DFT results

Task: estimate the r2SCAN result for the (013) surface of orthorhombic ILaTe (Pmmn).
Answer: surface formation energy 0.12 J/m²

Task: estimate the r2SCAN+rVV10 result for the (105) surface of Ac2SnTe (I41/amd).
Answer: surface formation energy 0.81 J/m²

Task: estimate the r2SCAN result for the (021) surface of orthorhombic IrTi (Cmmm).
Answer: surface formation energy 1.98 J/m²

Task: estimate the r2SCAN result for the (121) surface of orthorhombic CdIn2S3Se (Imm2).
Answer: surface formation energy 0.48 J/m²

Q: What does r2SCAN+U give for the (101) surface of tetragonal calcium tungsten oxide (CaWO4) (I41/a)?
A: The surface formation energy is 0.70 J/m².

Q: What does r2SCAN give for the (103) surface of tetragonal LaNi2Si2 (I4/mmm) (non-spin-polarized)?
A: The surface formation energy is 1.24 J/m².

Task: estimate the r2SCAN result for the (10-2) surface of Zn12SnGe5O24 (P1).
Answer: surface formation energy 1.12 J/m²

Task: estimate the r2SCAN+rVV10 result for the (101) surface of YIrCu (Imma).
Answer: surface formation energy 1.93 J/m²